Calculated properties

According to binary-encounter-Bethe (BEB) theory on Hartree-Fock orbitals with an ωB97M-V threshold, gaseous SiH3(OEt) (name: ethoxysilane) (remark: not checked against measurements) has a maximum total electron-impact ionization cross section of 10.7 Å² and a position of the maximum in the electron ionisation cross-section of 76 eV.

At the binary-encounter-Bethe (BEB) theory on Hartree-Fock orbitals with an ωB97M-V threshold level, gaseous ZrCl2(NEtMe) (name: dichloro(ethylmethylamido)zirconium) (remark: not checked against measurements; Hartree-Fock's electronic state may differ from DFT's) shows a maximum total electron-impact ionization cross section of 20.4 Å² and a position of the maximum in the electron ionisation cross-section of 73 eV.

At the binary-encounter-Bethe (BEB) theory on Hartree-Fock orbitals with an ωB97M-V threshold level, gaseous SiH(NMe2) (name: (dimethylamido)hydridosilicon) (remark: not checked against measurements) shows a maximum total electron-impact ionization cross section of 11.6 Å² and a position of the maximum in the electron ionisation cross-section of 68 eV.

At the binary-encounter-Bethe (BEB) theory on Hartree-Fock orbitals with an ωB97M-V threshold level, gaseous Pt(CO)4 (name: tetracarbonylplatinum) (remark: not checked against measurements; Hartree-Fock's electronic state may differ from DFT's) shows a maximum total electron-impact ionization cross section of 15.8 Å² and a position of the maximum in the electron ionisation cross-section of 92 eV.

At the binary-encounter-Bethe (BEB) theory on Hartree-Fock orbitals with an ωB97M-V threshold level, gaseous SnCl(OH) (name: chloro(hydroxo)tin) (remark: not checked against measurements) shows a maximum total electron-impact ionization cross section of 8.58 Å² and a position of the maximum in the electron ionisation cross-section of 70 eV.

At the binary-encounter-Bethe (BEB) theory on Hartree-Fock orbitals with an ωB97M-V threshold level, gaseous Ni(MeCp) (name: (methylcyclopentadienyl)nickel) (remark: not checked against measurements; Hartree-Fock's electronic state may differ from DFT's) shows a maximum total electron-impact ionization cross section of 17.0 Å² and a position of the maximum in the electron ionisation cross-section of 80 eV.

According to binary-encounter-Bethe (BEB) theory on Hartree-Fock orbitals with an ωB97M-V threshold, gaseous SiHBrI (name: bromoiodosilyl radical) (remark: not checked against measurements) has a maximum total electron-impact ionization cross section of 12.7 Å² and a position of the maximum in the electron ionisation cross-section of 57 eV.

According to binary-encounter-Bethe (BEB) theory on Hartree-Fock orbitals with an ωB97M-V threshold, gaseous ZnEt(vinyl) (name: ethyl(vinyl)zinc) (remark: not checked against measurements) has a maximum total electron-impact ionization cross section of 13.4 Å² and a position of the maximum in the electron ionisation cross-section of 74 eV.

According to binary-encounter-Bethe (BEB) theory on Hartree-Fock orbitals with an ωB97M-V threshold, gaseous AlMe2(nBu) (name: butyldimethylaluminium) (remark: not checked against measurements) has a maximum total electron-impact ionization cross section of 19.8 Å² and a position of the maximum in the electron ionisation cross-section of 71 eV.

According to binary-encounter-Bethe (BEB) theory on Hartree-Fock orbitals with an ωB97M-V threshold, gaseous GaMeF2 (name: difluoro(methyl)gallium) (remark: not checked against measurements) has a maximum total electron-impact ionization cross section of 7.05 Å² and a position of the maximum in the electron ionisation cross-section of 103 eV.

At the binary-encounter-Bethe (BEB) theory on Hartree-Fock orbitals with an ωB97M-V threshold level, gaseous Ga(NHMe) (name: (methylamido)gallium) (remark: not checked against measurements) shows a maximum total electron-impact ionization cross section of 8.65 Å² and a position of the maximum in the electron ionisation cross-section of 71 eV.

According to binary-encounter-Bethe (BEB) theory on Hartree-Fock orbitals with an ωB97M-V threshold, gaseous IrCp(CO)(NCMe) (name: (acetonitrile)(carbonyl)(cyclopentadienyl)iridium) (remark: not checked against measurements; Hartree-Fock's electronic state may differ from DFT's) has a maximum total electron-impact ionization cross section of 26.5 Å² and a position of the maximum in the electron ionisation cross-section of 76 eV.

According to binary-encounter-Bethe (BEB) theory on Hartree-Fock orbitals with an ωB97M-V threshold, gaseous CoHCl (name: chlorohydridocobalt) (remark: not checked against measurements; Hartree-Fock's electronic state may differ from DFT's) has a maximum total electron-impact ionization cross section of 6.79 Å² and a position of the maximum in the electron ionisation cross-section of 71 eV.

At the binary-encounter-Bethe (BEB) theory on Hartree-Fock orbitals with an ωB97M-V threshold level, gaseous SiH3(dmae) (name: (2-dimethylaminoethoxy)silane) (remark: not checked against measurements) shows a maximum total electron-impact ionization cross section of 17.7 Å² and a position of the maximum in the electron ionisation cross-section of 78 eV.

According to binary-encounter-Bethe (BEB) theory on Hartree-Fock orbitals with an ωB97M-V threshold, gaseous ZrH2Cl (name: chlorodihydridozirconium) (remark: not checked against measurements; Hartree-Fock's electronic state may differ from DFT's; a structure keeps a stray imaginary mode) has a maximum total electron-impact ionization cross section of 8.87 Å² and a position of the maximum in the electron ionisation cross-section of 64 eV.

According to binary-encounter-Bethe (BEB) theory on Hartree-Fock orbitals with an ωB97M-V threshold, gaseous MoCp2H2 (name: bis(cyclopentadienyl)dihydridomolybdenum) (remark: not checked against measurements; Hartree-Fock's electronic state may differ from DFT's) has a maximum total electron-impact ionization cross section of 28.5 Å² and a position of the maximum in the electron ionisation cross-section of 71 eV.